Calculated properties

With r2SCAN on HSE06 geometries, we obtain for the Ti_{Hf} defect in zircon-type HfSiO4 (charge -2, spin 1, about Cs symmetry, nucleus: Hf with 8 O at 2.06 to 2.36 Å, 3.51 Å from the atom with the most spin) a local spin population from Voronoi analysis of 0.007 electrons. With optB88-vdW//rev-vdW-DF2, we obtain for C adsorbed on the Si-terminated (112) surface of tetragonal WSi2 with 4.8 preadsorbed Cl atoms per nm² (in-plane cell area 1.24 nm²) (remark: the same calculation in rev-vdW-DF2 missed its lab check on clean surfaces; the surface itself rearranges) a ΔΔE_ads vs. clean surface (positive = weaker binding) of 0.12 eV. Calculations on gaseous BiGa(tBu)3(Et)3 (derived from the crystal (space group P21/c, 4 formula units per primitive cell)) with rev-vdW-DF2 yield a dipole moment of 2.95 D, a mean distance between bonded gallium and carbon atoms of 2.053 Å, a mean distance between bonded bismuth and carbon atoms of 2.288 Å and a mean distance between bonded bismuth and gallium atoms of 2.993 Å. Calculations on the Fe_{Hf} defect in HfZrO4 [No. 7] (spin magnetic moments of 4 and 5 μB in charge states +2 and +1, respectively, metastable in charge state +1) with DD-r2SCAN (remark: the same atoms are lower as another defect; the host itself traps this carrier about as well) yield a transition level ε(+/2+) measured from the VBM of 0.67 eV and a transition level ε(+/2+) measured down from the CBM of 5.66 eV. Calculations on orthorhombic LuCu2 [No. 74] with r2SCAN+SOC + Boltzmann transport (remark: the same calculation in r2SCAN missed its lab check) yield an electrical resistivity due to phonon scattering at 295 K, current along a of 13.3 μΩ·cm, a phonon-limited electrical resistivity along b at 295 K of 22.4 μΩ·cm, a phonon-limited electrical resistivity along c at 295 K of 28.3 μΩ·cm and a direction-averaged phonon-limited resistivity at 295 K of 19.3 μΩ·cm. Calculations on the reaction Pt(CH2CHCH2)2* + O* → Pt(CH2CHCH2)(CH2CHCH)* + OH* on Pt(111) with rev-vdW-DF2 yield a breaking C-H bond distance at the TS of 1.38 Å, a r(H···O) of the newly forming bond in the transition structure of 1.25 Å, an imaginary frequency of the transition state (magnitude, rigid slab) of 1468 cm⁻¹, a net adsorbate charge at the transition state from Bader analysis of -0.30 e and a zero-point energy correction to the forward activation energy of -0.15 eV. With a mean-field microkinetic model on r2SCAN+rVV10//rev-vdW-DF2 (worse than guessing on published processes), we obtain for thermal ALD of W on W(110) from W(CO)6, then H2O2 (doses: 10 Pa for 2 s then 100 Pa for 10 s, with 5 s purges) (remark: this model missed its lab check; the model has no sink for the precursor's carbon, so any that stays limits growth; saturation is unsure, as dense layers rebuild the surface; no growth of W, with solid W17O47 favoured; that may be false, as this functional puts deposition too far uphill) a net W loading per cycle at T = 100 °C of 0.00 atoms/nm². With G0W0@ωB97X-D3(BJ)//ωB97X-D3(BJ), we obtain for gaseous YCl3(PH3) (name: trichloro(phosphine)yttrium) (remark: not checked against measurements) an IE of occupied level 1, numbered from the top with degenerate levels merged of 11.2 eV, an IE of occupied level 2, numbered from the top with degenerate levels merged of 11.5 eV, an IE of occupied level 3, numbered from the top with degenerate levels merged of 12.0 eV, an IE of occupied level 4, numbered from the top with degenerate levels merged of 12.3 eV, an IE of occupied level 5, numbered from the top with degenerate levels merged of 12.8 eV and an IE of occupied level 6, numbered from the top with degenerate levels merged of 15.7 eV. With DFT-HSE06, we obtain for the (La_{Hf} + La_{Hf}) complex in orthorhombic HfO2 [No. 29] (charge -1, spin 1/2, about C1 symmetry, nucleus: O with 3 Hf at 2.13 to 2.23 Å and 1 O at 2.25 Å, with the most spin) (remark: this charge is never the stable one; the defect's images may have set the spin's place; the electron may be partly the host's own) a net p-electron spin within the atom's projector augmented-wave sphere of 0.453 electrons. Calculations on an In atom (neighbours O at 2.04, 2.09, 2.15 and 2.38 Å; H at 1.80 Å; nearest metal In at 3.29 Å; 1.68 Å from the defect) at an O vacancy holding one H (charge +1; as H on metal; the missing O was bonded to 3 In; nearest metals In at 1.7 Å, In at 2.0 Å, In at 3.3 Å, Zn at 3.5 Å and In at 3.6 Å) in amorphous indium-zinc oxide (2:1 In:Zn) with DFT-r2SCAN (remark: such values missed their lab check, which had only other elements; a learned potential made the glass; includes a lasting rearrangement of the glass) yield a ¹¹⁵In quadrupole coupling C_Q (eQV_zz/h) of -176 MHz and a quadrupole asymmetry parameter η of 0.26. With PBEsol on HSE06 geometries, we obtain for the Cr_{Al} defect in α-Al2O3 (charge -2, spin 5/2, about C3 symmetry, nucleus: Al with 6 O at 1.83 to 1.99 Å, 3.24 Å from the atom with the most spin, mean of 3 alike) (remark: the isotropic part lacks core polarization) a ²⁷Al isotropic hyperfine coupling constant of 2.71 MHz and a ²⁷Al anisotropic hyperfine constant b (A∥ = a + 2b) of 0.58 MHz. With r2SCAN+rVV10, we obtain for the reaction H* + H* → H2(g) (recombinative desorption) at two bonded surface atoms (Al-H and Sb-H) on AlSb (110) surface, otherwise clean (A = 1.61 nm² per surface cell) a net Bader charge of the reacting Sb atom at the saddle point of -1.04 e and a net Bader charge of the reacting Al atom at the saddle point of 1.87 e. Calculations on the gas-phase dissociative ionization e⁻ + SnMe3(NiPr2) → SnMe2(NiPr2) + CH3⁺ + 2 e⁻ with ωB97M-V//ωB97X-D3(BJ) (remark: not checked against measurements) yield a 0 K thermochemical threshold energy of 12.59 eV. With DFT-r2SCAN, we obtain for interfacial diffusion of F at the Ir(111)/TaN(0001) coincidence interface with Ta-terminated WC-type TaN (near-coincidence 16:13 cell, rotated through 13.9°, TaN layer under 2.7% and 2.7% in-plane strain) (remark: this method missed its lab check; an idealized interface) an energy difference between substitutional F and the most stable state of F there of 1.54 eV and a relative energy of interstitial F, referenced to the most stable F state there of 0.00 eV. With HSE06 on r2SCAN geometries, we obtain for an O atom (bonded to 4 Zn; 3.52 Å from the defect) at an O vacancy (charge +2; the missing O was bonded to 1 In and 3 Zn; nearest metals Zn at 2.2 Å, Zn at 2.2 Å, In at 2.6 Å, Zn at 2.6 Å and Zn at 3.5 Å) in amorphous indium-zinc oxide (1:3 In:Zn) (remark: such values missed their lab check; a learned potential made the glass) a nuclear quadrupole coupling constant C_Q of ¹⁷O of 2.58 MHz. With PBEsol on r2SCAN geometries, we obtain for vacancy-mediated migration of Zn in cubic OsAl [No. 221] (substituting for Os, as a complex with a vacant Os site) (remark: the same calculation in r2SCAN missed its lab check; an upper bound) an activation energy for diffusion with a frozen-in vacancy concentration of 2.88 eV.